{"compound": "Al₂GeMgN₄", "space_group": "I-42m, #121", "method": "Boltzmann equation in r2SCAN", "off-diagonal share of the lattice thermal conductivity at 300 K from r2SCAN Boltzmann transport [%]": 0.00, "r2SCAN Boltzmann-transport lattice thermal conductivity anisotropy (highest/lowest direction) at 300 K": 1.04, "lattice thermal conductivity along the least conductive direction at 300 K (BTE, r2SCAN) [W/m·K]": 89.98, "average frequency-normalised phonon linewidth at 300 K (Boltzmann transport, r2SCAN) [%]": 0.30, "κl,avg at T = 300 K (r²SCAN) [W/m·K]": 92.4}
{"compound": "Er₂Ir₃Sn₅", "space_group": "Cmc2₁, #36", "method": "anisotropic Eliashberg theory in r2SCAN", "anisotropic Eliashberg Tc (r2SCAN) [K]": 0.2}